DFT results

## Hf1 O2 [No. 29], substitutional lanthanum on the hafnium site next to substitutional carbon on the oxygen site, charge 0, spin 1/2, on the O site with 4 Hf at a mean 2.18 Å, about C1 symmetry, nucleus: O with 3 Hf at 2.01 to 2.22 Å, 2.81 Å from the atom with the most spin
PBEsol on HSE06 geometries results
remark: the electron may be partly the host's own
isotropic hyperfine parameter a for ¹⁷O: -6.31 MHz
axial component of the ¹⁷O hyperfine tensor, (A∥ − A_iso)/2: -4.27 MHz
¹⁷O quadrupole coupling constant: 1.57 MHz
net spin within the atom's Voronoi cell: 0.032 electrons

## corundum (Al2O3), substitutional nitrogen on the oxygen site next to substitutional gallium on the aluminum site, charge +2, spin 1/2, about C1 symmetry, nucleus: O with 3 Al at 1.87 to 2.06 Å and 1 Ga at 2.01 Å, 2.54 Å from the atom with the most spin
PBEsol on HSE06 geometries results
isotropic hyperfine parameter a for ¹⁷O: -5.01 MHz
axial component of the ¹⁷O hyperfine tensor, (A∥ − A_iso)/2: -9.77 MHz
¹⁷O quadrupole coupling constant: 2.17 MHz
net spin within the atom's Voronoi cell: 0.060 electrons

## β-Ga2O3 [No. 12], substitutional zinc on the gallium site next to substitutional iron on the gallium site, charge +1, spin 3/2, on the Ga site with 4 O at a mean 1.84 Å and the Ga site with 6 O at a mean 2.00 Å, about C1 symmetry, nucleus: O with 1 Fe at 1.86 Å and 2 Ga at 1.89 Å, 1.86 Å from the atom with the most spin
PBEsol on HSE06 geometries results
remark: the ground state is unsure
isotropic hyperfine parameter a for ¹⁷O: -4.93 MHz
axial component of the ¹⁷O hyperfine tensor, (A∥ − A_iso)/2: -5.45 MHz
¹⁷O quadrupole coupling constant: 6.18 MHz
net spin within the atom's Voronoi cell: 0.092 electrons

## monoclinic ZrO2, substitutional yttrium on the zirconium site next to substitutional niobium on the zirconium site, charge -1, spin 1/2, about C1 symmetry, nucleus: O with 1 Nb at 2.02 Å and 2 Zr at 2.09 to 2.14 Å, 2.02 Å from the atom with the most spin
r2SCAN on HSE06 geometries results
remark: in a test radical the isotropic part was over 25% off the all-electron value
isotropic hyperfine parameter a for ¹⁷O: 0.13 MHz
axial component of the ¹⁷O hyperfine tensor, (A∥ − A_iso)/2: -3.22 MHz